At the HSE06 level, Y3As2Bi (space group P-3m1) shows a formation enthalpy of -1.57 eV per atom.
According to r2SCAN, HgPbSn2Te4 (space group P2/m) has a formation enthalpy of -0.26 eV per atom.